DFT results

## La₆Cu₃Ni (Amm2), +0.5% uniaxial strain parallel to [010]
DFT-HSE06 results
remark: doubtful
density of states within about 0.2 eV of the Fermi level: 0.801 states/eV per atom